DFT results

With TASK on r²SCAN geometries, we obtain for 3C-SiC (space group F-43m) doped with 1.8×10²¹ cm⁻³ In occupying 3.7% of the C sites (periodic array of neutral dopants, at the undoped r2SCAN lattice, no spin-orbit coupling) (remark: not checked against measurements) a shift of the conduction band minimum on doping, referenced to the host atomic cores of -0.016 eV. Calculations on Mn-doped SiGe (F-43m, 7.3×10²⁰ cm⁻³, 3.12% of Si sites substituted) (ordered alloy, periodic array of neutral dopants, at the undoped r2SCAN lattice, no spin-orbit coupling) with LAK on r²SCAN geometries (remark: not checked against measurements; its carriers are neither clearly free nor bound) yield a shift of the conduction band minimum on doping, referenced to the host atomic cores of 0.048 eV, a spectral weight P_Km(k) of the conduction band edge state of 90 %, a manganese character of the conduction band edge of 7.7 % and a spin splitting at the bottom of the conduction band (E_minority − E_majority) of -0.079 eV. Calculations on SiGe (F-43m) with Cd on 3.12% of the Si sites (7.3×10²⁰ cm⁻³) (ordered alloy, periodic array of neutral dopants, at the undoped r2SCAN lattice, no spin-orbit coupling) with HSE06 on r²SCAN geometries (remark: not checked against measurements; its carriers are neither clearly free nor bound) yield a shift of the conduction band minimum on doping, referenced to the host atomic cores of 0.067 eV, a spectral weight P_Km(k) of the conduction band edge state of 97 % and a cadmium character of the conduction band edge of 0.9 %. With TASK on r²SCAN geometries, we obtain for cubic diamond (Fd-3m) with 0.781% substitution of C by Al (dopant density 1.4×10²¹ cm⁻³) (periodic array of neutral dopants, at the undoped r2SCAN lattice, no spin-orbit coupling) (remark: not checked against measurements; its carriers are neither clearly free nor bound) a shift of the conduction band minimum on doping, referenced to the host atomic cores of 0.052 eV, a spectral weight P_Km(k) of the conduction band edge state of 96 %, an aluminum character of the conduction band edge of 1.1 % and a spin splitting at the bottom of the conduction band (E_minority − E_majority) of 0.003 eV. With HSE06 on r²SCAN geometries, we obtain for carbon-doped cubic BN (space group F-43m), 3.12% B-site substitution, 2.7×10²¹ cm⁻³ (periodic array of neutral dopants, at the undoped r2SCAN lattice, site symmetry 3m, no spin-orbit coupling) (remark: not checked against measurements) a shift of the conduction band minimum on doping, referenced to the host atomic cores of 0.021 eV, a spectral weight P_Km(k) of the conduction band edge state of 90 %, a carbon character of the conduction band edge of 6.1 % and a spin splitting at the bottom of the conduction band (E_minority − E_majority) of -0.252 eV. With HSE06 on r²SCAN geometries, we obtain for 4H-SiC (P63mc) with a substitutional Mg concentration of 3.0×10²¹/cm³ (6.25% of Si lattice sites) (periodic array of neutral dopants, site beside 4 C (quasi-cubic), at the undoped r2SCAN lattice, site symmetry 3m, no spin-orbit coupling) (remark: not checked against measurements; another form is close in energy, and other methods may prefer it) a shift of the conduction band minimum on doping, referenced to the host atomic cores of 0.107 eV, a spectral weight P_Km(k) of the conduction band edge state of 97 %, a magnesium character of the conduction band edge of 1.1 % and a spin splitting at the bottom of the conduction band (E_minority − E_majority) of 0.018 eV. With TASK on r²SCAN+rVV10 geometries, we obtain for P-3m1 HfS2 doped with 6.2×10^20 cm^-3 As on S sites (2.08% substitution) (bulk layered crystal, periodic array of neutral dopants, at the undoped r2SCAN+rVV10 lattice, no spin-orbit coupling) (remark: not checked against measurements) a shift of the conduction band minimum on doping, referenced to the host atomic cores of 0.016 eV, a spectral weight P_Km(k) of the conduction band edge state of 100 %, an arsenic character of the conduction band edge of 0.2 % and a spin splitting at the bottom of the conduction band (E_minority − E_majority) of 0.009 eV. With HSE06 on r²SCAN geometries, we obtain for P63mc GaN containing 2.7×10²¹ cm⁻³ of Hg_Ga substitutional defects (6.25% of Ga sites) (periodic array of neutral dopants, at the undoped r2SCAN lattice, no spin-orbit coupling) (remark: not checked against measurements) a shift of the conduction band minimum on doping, referenced to the host atomic cores of -0.100 eV, a spectral weight P_Km(k) of the conduction band edge state of 98 %, a mercury character of the conduction band edge of 4.9 % and a spin splitting at the bottom of the conduction band (E_minority − E_majority) of 0.051 eV. With r²SCAN on r²SCAN+rVV10 geometries, we obtain for Mn-doped 2H-WS2 (P63/mmc) with 4.17% of W sites substituted (7.7×10²⁰ cm⁻³) (bulk layered crystal, periodic array of neutral dopants, at the undoped r2SCAN+rVV10 lattice, site symmetry mm2, no spin-orbit coupling) (remark: not checked against measurements; another form is close in energy, and other methods may prefer it) a shift of the conduction band minimum on doping, referenced to the host atomic cores of 0.035 eV, a spectral weight P_Km(k) of the conduction band edge state of 83 %, a manganese character of the conduction band edge of 6.2 % and a spin splitting at the bottom of the conduction band (E_minority − E_majority) of -0.074 eV.